| compound | symmetry | system | experiment | functional | remark | energy of formation [eV per atom] |
|---|---|---|---|---|---|---|
| wurtzite GaSb | - | - | GaSb (F-43m): formation enthalpy = -9.9 kcal/mol (298 K) | PET-OMat-S+D3(BJ) (machine-learned potential) | - | -0.1 |
| 3R-NbS₂ | #160 | - | NbS2 (phase not stated): formation enthalpy = -356 kJ/mol (298.15 K) | MACE-MPA-0 (machine-learned potential) | doubtful: it includes the strain energy of another functional's geometry | -1.0 |
| orthorhombic In₄GaSb₄P | #44 | - | - | PET-OMAD-S (machine-learned potential) | - | -0.1 |
| monoclinic NbS₂Cl₂ | #12 | 2D slab, 1 monolayer | - | rev-vdW-DF2 | - | -1.2 |
| rhombohedral InAlGa₂O₆ | #146 | - | - | PBE | doubtful: it includes the strain energy of another functional's geometry | -2.0 |
| TiNbO4 | Pc | - | - | PBE | doubtful: it includes the strain energy of another functional's geometry | -2.8 |
| W3MoS4TeSe3 | Pm | - | - | rev-vdW-DF2 | - | -0.7 |
| VOBr | Pmmn | sheet, 1 layer | - | PBE+D3(BJ) | - | -1.6 |
| Pt3LiPd | P2/m | - | - | LAK | doubtful: it includes the strain energy of another functional's geometry | -0.3 |
| tetragonal CaFe₂P₂ | #139 | - | - | MACE-MPA-0 (machine-learned potential) | - | -0.9 |
| monoclinic Bi₄Sb₂Te₉ | #12 | 2D slab, 1 monolayer | - | PET-OMAD-S+D3(BJ) (machine-learned potential) | - | 0.0 |
| cubic AlSb | - | - | formation enthalpy = -50.2 kJ/mol (zincblende, 300 K) | PBE | - | -0.2 |